Relaxed structures from a DFT study of SiH2CH3 adsorbed on Ni/Si-terminated NiSi(111) precovered with 6.9 Cl per nm²

They can include metastable forms and reference structures, such as a clean host or a free molecule. Learned potentials proposed many of the starting structures, and made any amorphous part.

A slab (CCl8H5Ni42Si49), relaxed in rev-vdW-DF2 with the first 51 atoms held:
105
Lattice="12.2077 0 0 -3.6401 9.4845 0 0 0 25" pbc="T T F"
Si 10.925 0.632 6
Si 5.643 3.794 6
Si 0.36 6.955 6
Ni 10.224 2.833 6.214
Ni 4.942 5.995 6.214
Ni -0.341 9.156 6.214
Si 5.426 0.475 6.349
Si 0.144 3.637 6.349
Si 7.069 6.798 6.349
Si 1.746 1.488 6.425
Si 8.671 4.65 6.425
Si 3.389 7.811 6.425
Ni 3.874 2.291 6.56
Ni -1.409 5.453 6.56
Ni 5.516 8.614 6.56
Si 8.455 1.331 6.774
Si 3.172 4.492 6.774
Si -2.11 7.654 6.774
Ni 6.365 2.25 7.511
Ni 1.083 5.412 7.511
Ni 8.008 8.573 7.511
Ni -0.119 1.743 7.78
Ni 6.806 4.905 7.78
Ni 1.523 8.066 7.78
Si 9.998 2.662 8.517
Si 4.716 5.824 8.517
Si -0.567 8.985 8.517
Ni 2.372 1.702 8.731
Ni 9.297 4.863 8.731
Ni 4.015 8.025 8.731
Si 6.102 0.357 8.942
Si 4.499 2.505 8.866
Si 0.82 3.518 8.942
Si -0.783 5.667 8.866
Si 7.745 6.68 8.942
Si 6.142 8.828 8.866
Ni 8.229 1.16 9.077
Ni 2.947 4.321 9.077
Ni -2.336 7.483 9.077
Si 0.603 0.2 9.291
Si 7.528 3.361 9.291
Si 2.246 6.522 9.291
Ni 10.721 1.119 10.028
Ni 5.438 4.28 10.028
Ni 0.156 7.441 10.028
Ni 4.236 0.612 10.296
Ni -1.046 3.773 10.296
Ni 5.879 6.934 10.296
Si 2.147 1.531 11.033
Si 9.072 4.692 11.033
Si 3.789 7.854 11.033
Ni 6.732 0.61 11.214
Ni 8.36 6.917 11.201
Ni 1.423 3.749 11.256
Si 8.862 1.402 11.411
Si 5.15 2.404 11.403
Si 3.564 4.553 11.414
Si -0.133 5.56 11.396
Si -1.717 7.701 11.396
Si 6.805 8.722 11.427
Ni 0.396 0.037 11.571
Ni 7.31 3.216 11.574
Ni 2.03 6.375 11.58
Si -0.357 2.229 11.818
Si 6.608 5.416 11.771
Si 1.353 8.574 11.751
Ni -0.838 9.418 12.704
Ni 9.677 3.129 12.774
Ni -2.007 5.804 12.826
Ni 4.413 6.273 12.77
Ni 4.944 8.954 12.841
Ni 3.284 2.626 12.851
Si 8.215 6.711 13.549
Si 6.589 0.354 13.554
Ni 5.733 2.513 13.57
Si 1.261 3.471 13.595
Ni 0.462 5.639 13.563
Ni 7.409 8.888 13.613
Si 0.936 0.181 13.943
Ni 6.423 5.07 13.917
Ni 1.189 8.196 13.897
Ni -0.581 1.973 14.032
Si 7.79 3.196 13.999
Si 2.526 6.289 14.015
Si -0.982 7.427 14.074
Si 4.211 0.962 14.243
Si 9.471 1.116 14.168
Si 4.247 4.269 14.162
Si -1.157 4.228 14.31
Si 5.856 7.327 14.269
H -0.732 2.031 15.627
Cl 7.506 4.286 15.892
Cl 2.276 7.389 15.903
Si 0.657 1.293 15.99
Cl -1.476 7.584 16.119
Cl 8.904 1.154 16.219
Cl 3.862 4.306 16.239
Cl 4.067 0.956 16.325
Cl 5.691 7.342 16.344
H 1.574 2.402 16.375
Cl -1.41 4.4 16.376
H 7.992 8.945 17.144
C 0.044 0.31 17.46
H -2.737 9.422 18.035
H 11.649 0.972 18.102

A slab (CCl8H5Ni42Si49), relaxed in rev-vdW-DF2 with the first 51 atoms held:
105
Lattice="12.2077 0 0 -3.6401 9.4845 0 0 0 25" pbc="T T F"
Si 10.925 0.632 6
Si 5.643 3.794 6
Si 0.36 6.955 6
Ni 10.224 2.833 6.214
Ni 4.942 5.995 6.214
Ni -0.341 9.156 6.214
Si 5.426 0.475 6.349
Si 0.144 3.637 6.349
Si 7.069 6.798 6.349
Si 1.746 1.488 6.425
Si 8.671 4.65 6.425
Si 3.389 7.811 6.425
Ni 3.874 2.291 6.56
Ni -1.409 5.453 6.56
Ni 5.516 8.614 6.56
Si 8.455 1.331 6.774
Si 3.172 4.492 6.774
Si -2.11 7.654 6.774
Ni 6.365 2.25 7.511
Ni 1.083 5.412 7.511
Ni 8.008 8.573 7.511
Ni -0.119 1.743 7.78
Ni 6.806 4.905 7.78
Ni 1.523 8.066 7.78
Si 9.998 2.662 8.517
Si 4.716 5.824 8.517
Si -0.567 8.985 8.517
Ni 2.372 1.702 8.731
Ni 9.297 4.863 8.731
Ni 4.015 8.025 8.731
Si 6.102 0.357 8.942
Si 4.499 2.505 8.866
Si 0.82 3.518 8.942
Si -0.783 5.667 8.866
Si 7.745 6.68 8.942
Si 6.142 8.828 8.866
Ni 8.229 1.16 9.077
Ni 2.947 4.321 9.077
Ni -2.336 7.483 9.077
Si 0.603 0.2 9.291
Si 7.528 3.361 9.291
Si 2.246 6.522 9.291
Ni 10.721 1.119 10.028
Ni 5.438 4.28 10.028
Ni 0.156 7.441 10.028
Ni 4.236 0.612 10.296
Ni -1.046 3.773 10.296
Ni 5.879 6.934 10.296
Si 2.147 1.531 11.033
Si 9.072 4.692 11.033
Si 3.789 7.854 11.033
Ni 1.438 3.754 11.197
Ni 8.374 6.932 11.206
Ni 6.701 0.584 11.271
Si 8.844 1.392 11.413
Si 5.148 2.399 11.398
Si 3.569 4.539 11.399
Si -0.122 5.561 11.42
Si -1.703 7.728 11.41
Si 6.793 8.727 11.404
Ni 0.385 0.053 11.567
Ni 7.312 3.215 11.585
Ni 2.037 6.355 11.566
Si 6.634 5.414 11.749
Si -0.314 2.255 11.771
Si 1.283 8.55 11.832
Ni 4.449 6.261 12.712
Ni 3.274 2.646 12.834
Ni 9.695 3.117 12.762
Ni -1.988 5.793 12.828
Ni -0.89 9.452 12.783
Ni 4.927 8.95 12.859
Si 1.286 3.556 13.545
Si 8.232 6.686 13.543
Si 6.539 0.299 13.617
Ni 5.738 2.476 13.565
Ni 0.479 5.735 13.596
Ni 7.38 8.85 13.569
Ni -0.513 1.924 13.918
Ni 6.476 5.029 13.893
Si 2.583 6.54 13.916
Si 0.864 0.075 13.996
Si 7.806 3.106 14.013
Si 4.299 4.271 14.088
Ni 1.056 8.292 14.058
Si 9.523 1.116 14.166
Si 5.871 7.284 14.235
Si -1.116 7.442 14.15
Si 4.128 1.065 14.319
Si -1.073 4.178 14.265
H 0.806 8.28 15.648
Cl 0.587 1.15 15.895
Cl 7.568 4.227 15.89
Cl 3.814 4.45 16.142
Si 1.961 7.238 16.064
Cl -1.749 7.481 16.185
Cl 9.174 1.158 16.254
Cl -1.228 4.207 16.337
Cl 5.785 7.29 16.311
Cl 3.886 1.241 16.384
H 1.13 6.158 16.664
H 3.457 9.044 16.949
C 2.849 8.234 17.371
H 3.489 7.584 17.982
H 2.067 8.673 18.011

A slab (CCl8H5Ni42Si49), relaxed in rev-vdW-DF2 with the first 51 atoms held:
105
Lattice="12.2077 0 0 -3.6401 9.4845 0 0 0 25" pbc="T T F"
Si 10.925 0.632 6
Si 5.643 3.794 6
Si 0.36 6.955 6
Ni 10.224 2.833 6.214
Ni 4.942 5.995 6.214
Ni -0.341 9.156 6.214
Si 5.426 0.475 6.349
Si 0.144 3.637 6.349
Si 7.069 6.798 6.349
Si 1.746 1.488 6.425
Si 8.671 4.65 6.425
Si 3.389 7.811 6.425
Ni 3.874 2.291 6.56
Ni -1.409 5.453 6.56
Ni 5.516 8.614 6.56
Si 8.455 1.331 6.774
Si 3.172 4.492 6.774
Si -2.11 7.654 6.774
Ni 6.365 2.25 7.511
Ni 1.083 5.412 7.511
Ni 8.008 8.573 7.511
Ni -0.119 1.743 7.78
Ni 6.806 4.905 7.78
Ni 1.523 8.066 7.78
Si 9.998 2.662 8.517
Si 4.716 5.824 8.517
Si -0.567 8.985 8.517
Ni 2.372 1.702 8.731
Ni 9.297 4.863 8.731
Ni 4.015 8.025 8.731
Si 6.102 0.357 8.942
Si 4.499 2.505 8.866
Si 0.82 3.518 8.942
Si -0.783 5.667 8.866
Si 7.745 6.68 8.942
Si 6.142 8.828 8.866
Ni 8.229 1.16 9.077
Ni 2.947 4.321 9.077
Ni -2.336 7.483 9.077
Si 0.603 0.2 9.291
Si 7.528 3.361 9.291
Si 2.246 6.522 9.291
Ni 10.721 1.119 10.028
Ni 5.438 4.28 10.028
Ni 0.156 7.441 10.028
Ni 4.236 0.612 10.296
Ni -1.046 3.773 10.296
Ni 5.879 6.934 10.296
Si 2.147 1.531 11.033
Si 9.072 4.692 11.033
Si 3.789 7.854 11.033
Ni 1.44 3.749 11.199
Ni 8.382 6.922 11.214
Ni 6.683 0.579 11.283
Si 8.829 1.349 11.428
Si 5.168 2.392 11.371
Si 3.555 4.516 11.411
Si -1.69 7.688 11.411
Si 6.782 8.712 11.424
Si -0.084 5.554 11.513
Ni 0.375 0.034 11.59
Ni 7.321 3.199 11.617
Si -0.324 2.238 11.748
Si 6.677 5.399 11.723
Ni 2.063 6.354 11.685
Si 1.263 8.553 11.748
Ni 9.746 3.138 12.642
Ni 4.555 6.183 12.654
Ni -0.893 9.434 12.731
Ni 3.31 2.569 12.816
Ni -1.94 5.772 12.896
Ni 4.823 8.819 12.939
Ni 5.771 2.346 13.533
Si 1.262 3.365 13.49
Si 8.286 6.675 13.557
Ni 7.313 8.805 13.608
Si 2.987 7.371 13.676
Ni 0.534 5.63 13.788
Ni -0.533 1.843 13.9
Ni 6.577 4.93 13.875
Ni 0.946 8.222 13.93
Si 9.494 1.146 13.961
Si 4.4 4.186 13.985
Si -2.8 9.435 13.99
Si 7.867 2.921 14.052
Si 6.667 0.345 14.187
Si -1.193 7.468 14.245
Si 4.125 0.96 14.311
Si -1.103 4.097 14.274
Si 5.96 7.148 14.282
H 1.245 5.363 15.236
H 3.101 6.775 15.254
Si 1.474 6.921 15.616
Cl 0.529 1.011 15.902
Cl 7.557 4.061 15.903
Cl 3.805 4.388 15.996
Cl 7.077 0.243 16.292
Cl -1.659 7.364 16.332
Cl 3.766 1.102 16.355
Cl -1.331 3.993 16.352
Cl 5.756 7.244 16.35
C 1.538 6.989 17.483
H 2.564 6.788 17.821
H 1.222 7.985 17.821
H 0.856 6.225 17.883

A slab (CCl8H5Ni42Si49), relaxed in rev-vdW-DF2 with the first 51 atoms held:
105
Lattice="12.2077 0 0 -3.6401 9.4845 0 0 0 25" pbc="T T F"
Si 10.925 0.632 6
Si 5.643 3.794 6
Si 0.36 6.955 6
Ni 10.224 2.833 6.214
Ni 4.942 5.995 6.214
Ni -0.341 9.156 6.214
Si 5.426 0.475 6.349
Si 0.144 3.637 6.349
Si 7.069 6.798 6.349
Si 1.746 1.488 6.425
Si 8.671 4.65 6.425
Si 3.389 7.811 6.425
Ni 3.874 2.291 6.56
Ni -1.409 5.453 6.56
Ni 5.516 8.614 6.56
Si 8.455 1.331 6.774
Si 3.172 4.492 6.774
Si -2.11 7.654 6.774
Ni 6.365 2.25 7.511
Ni 1.083 5.412 7.511
Ni 8.008 8.573 7.511
Ni -0.119 1.743 7.78
Ni 6.806 4.905 7.78
Ni 1.523 8.066 7.78
Si 9.998 2.662 8.517
Si 4.716 5.824 8.517
Si -0.567 8.985 8.517
Ni 2.372 1.702 8.731
Ni 9.297 4.863 8.731
Ni 4.015 8.025 8.731
Si 6.102 0.357 8.942
Si 4.499 2.505 8.866
Si 0.82 3.518 8.942
Si -0.783 5.667 8.866
Si 7.745 6.68 8.942
Si 6.142 8.828 8.866
Ni 8.229 1.16 9.077
Ni 2.947 4.321 9.077
Ni -2.336 7.483 9.077
Si 0.603 0.2 9.291
Si 7.528 3.361 9.291
Si 2.246 6.522 9.291
Ni 10.721 1.119 10.028
Ni 5.438 4.28 10.028
Ni 0.156 7.441 10.028
Ni 4.236 0.612 10.296
Ni -1.046 3.773 10.296
Ni 5.879 6.934 10.296
Si 2.147 1.531 11.033
Si 9.072 4.692 11.033
Si 3.789 7.854 11.033
Ni 6.716 0.592 11.25
Ni 1.437 3.756 11.207
Ni 8.373 6.929 11.212
Si 8.854 1.391 11.418
Si 5.149 2.398 11.409
Si 3.565 4.533 11.415
Si -0.12 5.554 11.449
Si -1.699 7.711 11.421
Si 6.795 8.724 11.409
Ni 0.391 0.04 11.565
Ni 7.312 3.209 11.586
Ni 2.033 6.353 11.562
Si -0.314 2.247 11.771
Si 6.629 5.412 11.758
Si 1.299 8.557 11.762
Ni 4.429 6.254 12.746
Ni 3.28 2.611 12.849
Ni 9.691 3.113 12.776
Ni -0.877 9.426 12.789
Ni -1.971 5.799 12.863
Ni 4.932 8.943 12.863
Si 1.285 3.525 13.549
Si 8.223 6.66 13.547
Si 6.532 0.262 13.584
Ni 5.742 2.44 13.584
Ni 7.391 8.833 13.578
Ni 0.504 5.715 13.652
Ni -0.515 1.921 13.921
Ni 6.451 5.023 13.903
Si 0.872 0.09 13.992
Si 7.8 3.124 14.015
Si 2.571 6.552 13.953
Ni 1.086 8.242 13.966
Si 4.287 4.233 14.102
Si 9.532 1.102 14.172
Si -1.043 7.444 14.191
Si 4.156 0.984 14.334
Si -1.076 4.172 14.281
Si 5.865 7.286 14.258
H 3.114 6.82 15.538
Cl 0.601 1.176 15.899
Cl 7.551 4.245 15.897
Si 2.017 7.978 15.994
Cl 3.753 4.356 16.145
Cl 9.142 1.159 16.248
Cl -1.752 7.525 16.19
Cl 5.694 7.298 16.336
Cl 3.923 1.099 16.424
Cl -1.237 4.214 16.357
H 3.044 8.987 16.399
H 0.822 6.144 17.185
C 1.333 7.07 17.481
H 0.615 7.713 18.009
H 2.17 6.833 18.155

A slab (CCl8H5Ni42Si49), relaxed in rev-vdW-DF2 with the first 51 atoms held:
105
Lattice="12.2077 0 0 -3.6401 9.4845 0 0 0 25" pbc="T T F"
Si 10.925 0.632 6
Si 5.643 3.794 6
Si 0.36 6.955 6
Ni 10.224 2.833 6.214
Ni 4.942 5.995 6.214
Ni -0.341 9.156 6.214
Si 5.426 0.475 6.349
Si 0.144 3.637 6.349
Si 7.069 6.798 6.349
Si 1.746 1.488 6.425
Si 8.671 4.65 6.425
Si 3.389 7.811 6.425
Ni 3.874 2.291 6.56
Ni -1.409 5.453 6.56
Ni 5.516 8.614 6.56
Si 8.455 1.331 6.774
Si 3.172 4.492 6.774
Si -2.11 7.654 6.774
Ni 6.365 2.25 7.511
Ni 1.083 5.412 7.511
Ni 8.008 8.573 7.511
Ni -0.119 1.743 7.78
Ni 6.806 4.905 7.78
Ni 1.523 8.066 7.78
Si 9.998 2.662 8.517
Si 4.716 5.824 8.517
Si -0.567 8.985 8.517
Ni 2.372 1.702 8.731
Ni 9.297 4.863 8.731
Ni 4.015 8.025 8.731
Si 6.102 0.357 8.942
Si 4.499 2.505 8.866
Si 0.82 3.518 8.942
Si -0.783 5.667 8.866
Si 7.745 6.68 8.942
Si 6.142 8.828 8.866
Ni 8.229 1.16 9.077
Ni 2.947 4.321 9.077
Ni -2.336 7.483 9.077
Si 0.603 0.2 9.291
Si 7.528 3.361 9.291
Si 2.246 6.522 9.291
Ni 10.721 1.119 10.028
Ni 5.438 4.28 10.028
Ni 0.156 7.441 10.028
Ni 4.236 0.612 10.296
Ni -1.046 3.773 10.296
Ni 5.879 6.934 10.296
Si 2.147 1.531 11.033
Si 9.072 4.692 11.033
Si 3.789 7.854 11.033
Ni 1.437 3.751 11.185
Ni 8.373 6.933 11.228
Ni 6.708 0.583 11.264
Si 8.843 1.378 11.421
Si 5.15 2.398 11.39
Si 3.554 4.53 11.403
Si -1.697 7.699 11.409
Si 6.77 8.723 11.416
Si -0.089 5.556 11.529
Ni 0.371 0.047 11.589
Ni 7.313 3.198 11.586
Si 6.665 5.402 11.738
Ni 2.058 6.36 11.673
Si 1.27 8.56 11.736
Si -0.331 2.249 11.762
Ni 4.526 6.217 12.665
Ni -0.893 9.458 12.728
Ni 3.284 2.604 12.831
Ni 9.694 3.1 12.766
Ni -1.955 5.788 12.899
Ni 4.862 8.861 12.956
Si 1.249 3.442 13.488
Si 6.5 0.349 13.598
Ni 5.73 2.468 13.574
Si 8.251 6.652 13.562
Ni 7.338 8.806 13.583
Si 2.961 7.32 13.742
Ni 0.53 5.701 13.804
Ni -0.526 1.867 13.906
Ni 6.48 5 13.899
Ni 0.972 8.296 13.923
Si 7.813 3.091 14.023
Si 4.302 4.251 14.024
Si -2.795 9.465 13.989
Si 9.511 1.088 14.203
Si -1.176 7.509 14.216
Si 4.116 1.016 14.329
Si -1.098 4.13 14.293
Si 5.928 7.214 14.301
H 3.075 6.824 15.308
H 1.096 5.514 15.383
Si 1.412 7.049 15.666
Cl 0.615 1.104 15.875
Cl 7.506 4.189 15.918
Cl 3.679 4.417 16.031
Cl 9.084 1.094 16.278
Cl -1.61 7.43 16.323
Cl 3.951 1.137 16.407
Cl -1.304 4.093 16.367
Cl 5.615 7.255 16.361
C 1.699 7.302 17.497
H 2.392 8.148 17.619
H 2.138 6.398 17.941
H 0.747 7.542 17.987

A slab (Cl8Ni42Si48), relaxed in rev-vdW-DF2 with the first 51 atoms held:
98
Lattice="12.2077 0 0 -3.6401 9.4845 0 0 0 25" pbc="T T F"
Si 10.925 0.632 6
Si 5.643 3.794 6
Si 0.36 6.955 6
Ni 10.224 2.833 6.214
Ni 4.942 5.995 6.214
Ni -0.341 9.156 6.214
Si 5.426 0.475 6.349
Si 0.144 3.637 6.349
Si 7.069 6.798 6.349
Si 1.746 1.488 6.425
Si 8.671 4.65 6.425
Si 3.389 7.811 6.425
Ni 3.874 2.291 6.56
Ni -1.409 5.453 6.56
Ni 5.516 8.614 6.56
Si 8.455 1.331 6.774
Si 3.172 4.492 6.774
Si -2.11 7.654 6.774
Ni 6.365 2.25 7.511
Ni 1.083 5.412 7.511
Ni 8.008 8.573 7.511
Ni -0.119 1.743 7.78
Ni 6.806 4.905 7.78
Ni 1.523 8.066 7.78
Si 9.998 2.662 8.517
Si 4.716 5.824 8.517
Si -0.567 8.985 8.517
Ni 2.372 1.702 8.731
Ni 9.297 4.863 8.731
Ni 4.015 8.025 8.731
Si 6.102 0.357 8.942
Si 4.499 2.505 8.866
Si 0.82 3.518 8.942
Si -0.783 5.667 8.866
Si 7.745 6.68 8.942
Si 6.142 8.828 8.866
Ni 8.229 1.16 9.077
Ni 2.947 4.321 9.077
Ni -2.336 7.483 9.077
Si 0.603 0.2 9.291
Si 7.528 3.361 9.291
Si 2.246 6.522 9.291
Ni 10.721 1.119 10.028
Ni 5.438 4.28 10.028
Ni 0.156 7.441 10.028
Ni 4.236 0.612 10.296
Ni -1.046 3.773 10.296
Ni 5.879 6.934 10.296
Si 2.147 1.531 11.033
Si 9.072 4.692 11.033
Si 3.789 7.854 11.033
Ni 6.724 0.607 11.226
Ni 8.366 6.906 11.187
Ni 1.423 3.751 11.27
Si 8.86 1.381 11.42
Si 5.154 2.406 11.403
Si 3.567 4.553 11.415
Si -0.125 5.559 11.396
Si -1.709 7.69 11.418
Ni 0.395 0.002 11.537
Si 6.804 8.717 11.456
Ni 7.313 3.211 11.58
Ni 2.036 6.374 11.577
Si -0.33 2.213 11.775
Si 6.607 5.409 11.766
Si 1.341 8.57 11.763
Ni -0.841 9.415 12.726
Ni 3.301 2.631 12.833
Ni 9.691 3.112 12.755
Ni -1.999 5.789 12.832
Ni 4.415 6.271 12.777
Ni 4.935 8.952 12.862
Si 8.21 6.692 13.534
Si 6.575 0.348 13.569
Ni 5.731 2.5 13.586
Si 1.271 3.406 13.632
Ni 0.481 5.627 13.556
Ni 7.425 8.883 13.639
Si 0.907 0.287 13.875
Ni -0.559 1.934 13.947
Ni 6.436 5.053 13.909
Ni 1.167 8.211 13.918
Si 7.802 3.156 13.997
Si 2.529 6.316 14.013
Si -0.994 7.412 14.095
Si 9.508 1.099 14.194
Si 4.258 4.263 14.163
Si 4.169 0.98 14.271
Si -1.098 4.174 14.269
Si 5.86 7.322 14.279
Cl 7.594 4.3 15.863
Cl 2.26 7.432 15.902
Cl -1.605 7.541 16.105
Cl 3.834 4.327 16.227
Cl 3.821 1.003 16.313
Cl 9.039 1.181 16.25
Cl -1.22 4.134 16.34
Cl 5.697 7.329 16.345
